Compound & Symmetry & Case & Theory & Remark & DOS near EF (about ±0.4 eV) [states/eV per atom] \\
\hline
TiCoNiSi6 & P3m1, trigonal & - & DFT (PBEsol) & - & 0.283 \\
A15 Nb3Ge & - & neutral C_i center, supercell of 32 atoms & SCAN & - & 0.826 \\
TaNb3C4 & P-6m2, hexagonal & neutral V_Ta center, supercell of 32 atoms & DFT (PBE) & doubtful: the average over energy may be far from the value at the Fermi level itself, and can even change the other way & 0.346 \\
Li2LuIn & Fm-3m, cubic & - & DFT (PBEsol) & - & 0.248 \\